K2GeAs2 (Ibam), bands: hse06, direction: fastest, kelvin: 300, field: 40, length: 50, mass: 0.4 / ensemble Monte Carlo (on r²SCAN's valleys corrected by HSE06, with an input set by hand) (remark: with an input chosen by hand, with couplings borrowed from higher states) / drift velocity of electrons at 40 kV/cm: 0.24 10⁷ cm/s / mean energy of electrons at 40 kV/cm: 0.0437 eV / mean velocity of electrons over their first 50 nm at 40 kV/cm: 0.22 10⁷ cm/s / electron mobility along the field by Monte Carlo: 61 cm²/(V s)